Simulation summary

Calculations on Na7Al3O8 (space group P-1) with HSE06 yield a theoretical bandgap of 4.57 eV. Calculations on half-Heusler ZrIrSb with r2SCAN yield a magnetization M of 0.00 μB/atom. Calculations on NaCuSe₂ (space group No. 66) with HSE06 yield a theoretical bandgap of 0.00 eV. Calculations on Co₄GaGe₃ (21̄1̄3) (space group No. 146) with r2SCAN yield a surface energy σ of 1.45 J m-2.